Computed values

r2SCAN+U gives the (0001) facet of LiFe2Rh3O8 (space group R3m, rhombohedral) (remark: may be polar) a surface energy per unit area of 1.3 J m⁻².
r²SCAN gives the (021) facet of bismuth oxysulfide (space group Pnnm, orthorhombic) a surface energy per unit area of 0.5 J m⁻².
r²SCAN predicts that the (331) facet of TiFeSb (space group F-43m, cubic) has a surface energy per unit area of 1.6 J m⁻².
r²SCAN predicts that the (001) facet of Mn2GaGe (space group I4mm, tetragonal) has a surface energy per unit area of 1.2 J m⁻².
r²SCAN gives the (101) facet of YMoC2 (space group Pnma, orthorhombic) a surface energy per unit area of 1.6 J m⁻².
r²SCAN gives the (112) facet of Ni2MnGa (space group I4/mmm, tetragonal) a surface energy per unit area of 1.7 J m⁻².
r²SCAN gives the (10-10) facet of Sc3Co8Sn (space group P3m1, trigonal) a surface energy per unit area of 1.8 J m⁻².
r²SCAN gives the (0001) facet of MgAl10O16 (space group R3m, rhombohedral) a surface energy per unit area of 1.3 J m⁻².
GGA-PBEsol gives the (10-13) surface of GdZnAlGe2 (space group P3m1) a surface energy per unit area of 1.0 J m⁻².
r²SCAN predicts that the (111) facet of In2AsP (space group P-4m2, tetragonal) has a surface energy per unit area of 0.8 J m⁻².
r²SCAN gives the (311) facet of Zr2CoGe2 (space group C2/m, monoclinic) (remark: perhaps lowered by a distortion) a surface energy per unit area of 1.9 J m⁻².
r²SCAN predicts that the (110) facet of TcNi7 (space group Fm-3m, cubic) has a surface energy per unit area of 2.5 J m⁻².